[r2SCAN+rVV10] zinc hexafluoroantimonate in #2: monolayer electron affinity = 5.92 eV, vertical distance between the top and bottom atoms of a layer = 7.31 Å, stacking period per layer in the parent crystal = 8.11 Å, min. interlayer contact length = 2.81 Å
[r2SCAN+rVV10] S2Sb2Se in #166: monolayer electron affinity = 5.05 eV, vertical distance between the top and bottom atoms of a layer = 6.67 Å, relaxation strain of the exfoliated layer = -0.3 %, stacking period per layer in the parent crystal = 9.43 Å, min. interlayer contact length = 3.59 Å